Calculations on Cr adatom at a close-packed W(110) step with transition-state theory on r2SCAN+rVV10 (remark: this method missed its lab check on barriers; functionals disagree on its spin; the slab's magnetism may be an artefact) yield a rate constant k(25 °C) per path for descent of the step by hopping of 0.056 s⁻¹, a rate constant k(100 °C) per path for descent of the step by hopping of 32 s⁻¹, a rate constant k(250 °C) per path for descent of the step by hopping of 45000 s⁻¹ and a rate constant k(400 °C) per path for descent of the step by hopping of 2.5e+06 s⁻¹.
With transition-state theory on RPBE with r2SCAN+rVV10's prefactor, we obtain for a Ni adatom on Cu(110) (remark: the same calculation in r2SCAN+rVV10 missed its lab check on barriers) a Γ_hop per path in the easiest direction at 25 °C of 1.3e+07 s⁻¹, a Γ_hop per path in the easiest direction at 100 °C of 1.5e+08 s⁻¹, a Γ_hop per path in the easiest direction at 250 °C of 2.5e+09 s⁻¹ and a Γ_hop per path in the easiest direction at 400 °C of 1.2e+10 s⁻¹.
With r2SCAN ΔSCF on r2SCAN+rVV10 geometries, we obtain for a C atom (bonded to 3 H and Si, and to Hf of the surface) of intact adsorbed SiMe4 on bare monoclinic HfO2(001) (coverage 0.95 per nm²) (remark: its lab check passed, but had no case like this; the surface is metastable, as it has a lower form) a C 1s core ionization energy (relative to the vacuum level of the surface with no adsorbate, calibrated using one experimental peak) of 289.59 eV.
With PBEsol ΔSCF on r2SCAN geometries, we obtain for Se substituting for O in baddeleyite (zirconium dioxide) (charge +2, on the O site with 3 Zr at 2.05 to 2.16 Å, atom: Se with 2 O at 1.92 to 2.28 Å and 6 Zr at 2.52 to 3.52 Å, part of the defect) (remark: such values missed their lab check, which had only other elements) a Se 3d core-level binding energy shift relative to substitutional Se on the O site in charge state 0 of 2.34 eV.
With transition-state theory with Eckart tunneling on ωB97M-V//ωB97X-D3(BJ), we obtain for the gas-phase abstraction pathway from HfF4 + GeH3 to HfF3 + GeH3F (remark: not checked against measurements; strong spin-orbit coupling is left out) a log10 of the bimolecular rate constant in cm³/(molecule·s) at 100 °C (high-pressure limit) of -27.4, a log10 of the bimolecular rate constant in cm³/(molecule·s) at 200 °C (high-pressure limit) of -23.7, a log10 of the bimolecular rate constant in cm³/(molecule·s) at 300 °C (high-pressure limit) of -21.6 and a log10 of the bimolecular rate constant in cm³/(molecule·s) at 400 °C (high-pressure limit) of -20.3.
With r2SCAN ΔSCF on r2SCAN+rVV10 geometries, we obtain for an Al atom (in CH3AlCl; bonded to C and Cl, and to 2 O of the surface) of reacted AlMe2Cl (split into CH3AlCl (on Cu and O) and CH3O (with O from the slab, with no bond to the surface)) on bare Cu2O(111) (coverage 0.81 per nm²) (remark: not checked against measurements; another termination may be more stable; the surface is metastable, as it has a lower form; other products may be lower) an Al 2p3/2 binding energy shift relative to Al bonded to 2 C and Cl in gas-phase AlMe2Cl of -1.06 eV, a ΔEIS(Al 2p3/2) vs. Al bonded to 2 C and Cl in gaseous AlMe2Cl of 0.65 eV and a final-state relaxation contribution to the Al 2p3/2 BE shift with respect to the Al atom bonded to 2 C and Cl in the gas-phase dimethylaluminum chloride molecule of -1.71 eV.
With DD-RSH-CAM, we obtain for B substituting for Se in MgSe8Zn7 (F-43m) (ordered-alloy host, Wyckoff position 16e, coordinated by 4 Zn atoms (mean bond length 2.47 Å)) a zero-phonon line for electron capture in charge state 0 of 1.65 eV, a lattice relaxation energy for electron capture by the 0 charge state of 0.53 eV, a mean phonon energy of the q → q − 1 electron-capture transition with q = 0 of 31 meV, a lower bound to the Huang-Rhys S factor for electron capture at a centre in charge state 0 of 17.0, a classical nonradiative multiphonon (NMP) barrier for electron capture in charge state 0 of 0.59 eV and a vertical emission energy for radiative electron capture by the 0 state of 1.12 eV.
Calculations on the SiHI2 adsorbate on the Si termination of NiSi2(111) with an existing PF3 adlayer (1.7 PF3 nm⁻²) (1.15 nm² of surface per periodic cell) with rev-vdW-DF2 (remark: this method missed its lab check on clean surfaces; an adsorbed state may be short-lived) yield a ΔE_form with HI, SiH4 and H2 gases as the energy reference of -2.65 eV and a shift in adsorption energy vs. the clean surface (positive if weaker) of -0.17 eV.
Calculations on the first intermediate in the aqueous cleavage of the Si-N bond of Si(NHSiH3)(NH2)2-NHSiH3 (a cluster model of silicon nitride) by OH⁻ with N(CH3)4⁺ (3 further explicit waters, etchant at 1 mol/L, its parts already together, associative path; at this point: adduct) with B3LYP-D4/C-PCM yield a length of the Si–N bond to the leaving group of 1.765 Å, a d(Si–O) of the new bond of 1.853 Å and an angle of the new bond relative to the bond to the leaving group of 87 degrees.
Calculations on acetic acid adsorbed on α-quartz SiO2(10-10) with 7.6 vicinal silanols per nm² (molecular adsorbate, areal density 0.76 nm⁻²) with RPBE-D3//r2SCAN+rVV10 (remark: the same calculation in r2SCAN+rVV10 missed its lab check) yield a binding energy to the surface (negative if bound) of -0.58 eV.
Calculations on a complex of Ge substituting for Y and H in an interstitial position in cubic yttria (Ia-3) (charge +1, spin 1/2, on the Y site with 6 O at a mean 2.28 Å, about C1 symmetry, nucleus: O with 1 Ge at 1.81 Å and 3 Y at 2.33 to 2.53 Å, 1.81 Å from the atom with the most spin) with DFT-HSE06 (remark: this charge is never the stable one) yield an atomic p spin population ρp (PAW sphere) of 0.052 electrons.
Calculations on a complex of a substitutional Ge dopant and a substitutional S dopant in diamond (carbon) (charge -1, spin 1/2, about Cs symmetry, nucleus: C with 3 C at 1.50 Å and 1 S at 1.97 Å, with the most spin) with r2SCAN on HSE06 geometries yield a net unpaired spin inside the atomic Voronoi polyhedron of 0.316 electrons.
With HSE06 on r2SCAN geometries, we obtain for a Ga atom (bonded to 5 O; 3.84 Å from the defect) at an O vacancy (charge 0; the missing O was bonded to 1 Ga and 2 Zn; nearest metals Zn at 1.5 Å, Ga at 1.7 Å, Zn at 1.9 Å, Ga at 3.2 Å and In at 3.6 Å) in amorphous In-Ga-Zn oxide (In:Ga:Zn = 1:4:1) (remark: such values missed their lab check; a learned potential made the glass; includes a lasting rearrangement of the glass) a ⁷¹Ga quadrupole coupling C_Q (eQV_zz/h) of -11.1 MHz.
With TASK, we obtain for zinc on the hafnium site near the interface of a-HfO2 on a-In3GaZn2O8 (a-HfO2 side, 0.9 Å from interface 2, site with 8 O nearest neighbors) (remark: one site in one model; a metastable level in HSE06; the glass itself may hold the carrier; the same calculation in HSE06 missed its lab check) a thermodynamic transition level ε(-1/-2) relative to the valence band maximum of amorphous In3GaZn2O8 of 0.45 eV.
Calculations on aqueous silicon–hydrogen bond oxidation in the SiH(GeH3)(OH)–H cluster model of SiGe with H2O2 as the oxidant (extra explicit H2O: 3, etchant: 1 mol/L, reaction type: multistep oxidation) with PBE0-D3(BJ)/SMD//B3LYP-D4 (remark: this method missed its lab check; in ωB97M-V/SMD it lies below a neighboring minimum, so is no barrier from that side) yield a G_rel of the 1st TS (Si–O formation with 2-fold H transfer, 25 °C, separated reactants as reference) of 70.2 kJ/mol.
Calculations on S-site-doped 2H-WS2 (P63/mmc) with an atomic ratio Sb/(S + Sb) of 1% (3.7×10²⁰ cm⁻³) (layered bulk, neutral dopants in a periodic supercell, undoped r2SCAN+rVV10 lattice parameters, without SOC) with r2SCAN on r2SCAN+rVV10 geometries (remark: not checked against measurements) yield a band velocity at EF normalised to the undoped value after correction for band folding by the dopant array of 0.93, a Bloch character of the unfolded band at the Fermi energy of 90 %, a fraction of the band's weight on antimony at the Fermi surface of 3.3 % and a Fermi-surface band character from the original atom on the dopant site, before substitution of 0.3 %.
Calculations on gaseous In(acac) (name: (acetylacetonato)indium) with binary-encounter-Bethe (BEB) theory on Hartree-Fock orbitals with an ωB97M-V threshold (remark: this method missed its lab check) yield a peak total electron-impact ionisation cross-section of 17.9 Å².
Calculations on the reaction Ni(dmap)2* → Ni(dmap)* + dmap* on Al-terminated NiAl(100) (dmap: 1-dimethylamino-2-propoxide) with harmonic transition-state theory on optB88-vdW//rev-vdW-DF2 (remark: the same calculation in rev-vdW-DF2 missed its lab check on barriers; a bond is so stretched that an adsorbate may be little more than its pieces) yield a log10 of the forward rate constant in s⁻¹ at 200 °C of 11.1, a log10 of the forward rate constant in s⁻¹ at 300 °C of 11.4 and a log10 of the forward rate constant in s⁻¹ at 400 °C of 11.6.
With DD-PBE0 on HSE06 geometries, we obtain for Li on Zn's site next to interstitial F in InGaZnO4 (P2/m) (Ga and Zn ordered in rows, charge +1, spin 3/2, about C1 symmetry, nucleus: Ga with 5 O at 1.85 to 2.07 Å, 4.31 Å from the atom with the most spin) (remark: the isotropic part lacks core polarization) an isotropic hf interaction constant a of ⁶⁹Ga of -38.4 MHz and a b(⁶⁹Ga) (axial hf term, A∥ = a + 2b) of -1.03 MHz.
With DFT (LDA), we obtain for Si-doped monoclinic Hf0.75Zr0.25O2 (P21/c) with 3.12% of cation sites substituted (relaxed lattice parameters and positions (zero stress), one Hf23Zr8SiO64 SQS, no configurational averaging) (remark: not checked against measurements) a relative energy with respect to the ferroelectric Pca2_1 phase of -45.6 meV per formula unit.
With HSE06 (relaxed in HSE06), we obtain for one water molecule incorporated either molecularly or dissociatively (two OH) in amorphous InGaO of composition In:Ga = 1:5 (at a site beside a void where it rests at charge 0 as two hydroxyls, with O bonded to Ga at 1.97 Å, Ga at 2.12 Å, and O bonded to Ga at 1.93 Å, In at 2.17 Å, Fermi level at the conduction band minimum, against water vapour) (remark: a learned potential made the glass; not checked against measurements, and a related check on crystals missed; without dispersion; one site in one model) an E_form, charge state 0 of -0.81 eV.
Calculations on the gas-phase ion-pair formation e⁻ + Hf(OMe)4(py) → Hf(OMe)4⁻ + pyridine⁺ + e⁻ (py: pyridine) with PBE0-D3(BJ)//ωB97X-D3(BJ) (remark: not checked against measurements) yield a 0 K thermochemical threshold energy of 10.27 eV.
With HSE06 on r2SCAN geometries, we obtain for a Zn atom (bonded to 4 O; 3.99 Å from the defect) at interstitial H (charge -1; as a hydroxyl; nearest metals Zn at 2.4 Å, Zn at 2.5 Å, Zn at 2.6 Å, Zn at 2.8 Å and In at 3.3 Å) in amorphous In-Zn oxide (In:Zn = 1:1) (remark: such values missed their lab check; a learned potential made the glass; it may ionize in a larger cell; metals trap two of the electrons, and in HSE06 such forms are almost never as stable as charge +1) a ⁶⁷Zn NMR quadrupolar coupling parameter C_Q of 36.8 MHz.
With DFT-HSE06, we obtain for Fe substituting for La in A-type lanthana (charge +3, spin 2, about C1 symmetry, nucleus: La with 7 O at 2.32 to 2.79 Å, 3.44 Å from the atom with the most spin) (remark: hardly checked against measurements for such a metal; this charge is never the stable one; a lower, rearranged state exists; the isotropic part lacks core polarization) a ¹³⁹La isotropic hyperfine coupling constant of 10.9 MHz and a ¹³⁹La dipolar hyperfine term A_dip (A∥ = A_iso + 2A_dip) of 1.78 MHz.